Computed values

Fe5Ir (P4/mmm), (101) surface, 8.0 Å film / r²SCAN+rVV10 (remark: doubtful: it includes the strain energy of another functional's geometry) / surface energy 2.97 J/m²
NiCuIn4, (101) film, about 7 Å thick ({111} on the underlying cubic axes), with Au for the outermost In / PBEsol / electronic DOS in a window of about ±0.2 eV centered on the Fermi energy 0.426 states/eV per atom